- Nb₄Fe₆AlSi [P3̄m1]: r²SCAN largest atomic moment 2.29 μB, magnetisation 0.00 T, size of the spin polarisation at Fermi level 0.00 %, lead of parallel spins over the best other order -23 meV per magnetic atom